Calculated properties

With r2SCAN+rVV10, we obtain for tetrakis(dimethylamido)hafnium adsorbed on a full inhibitor layer of butanethiol (bound by BuSH → C4H9S* + ½ H2; 7.0 per nm²), less one molecule per cell, on bare Rh(111) surface (surface cell area 0.99 nm²) (remark: r2SCAN+rVV10's magnetism here may be an artefact; the reference layer relaxed to a lower form) a shortest Hf–H distance between the molecule and an inhibitor (Hf in the molecule, H in the inhibitor) of 3.33 angstrom, a z(Hf, precursor) − z(top heavy atom, undisturbed layer) of 3.9 angstrom and an adsorbate net charge from Bader analysis of 0.01 e.